DFT results

formula, system, functional, remark, isotropic ⁹¹Zr hyperfine coupling a [MHz]
baddeleyite (zirconium dioxide), "silicon incorporated on the zirconium sublattice complexed with interstitial oxygen, charge -1, spin 1/2, about C1 symmetry, nucleus: Zr with 8 O at 2.07 to 2.40 Å, 2.26 Å from the atom with the most spin", r2SCAN on HSE06 geometries, this charge is never the stable one; the isotropic part is numerically unsure by about 3 MHz; the isotropic part lacks core polarization; in a test radical the isotropic part was over 25% off the all-electron value, 10.4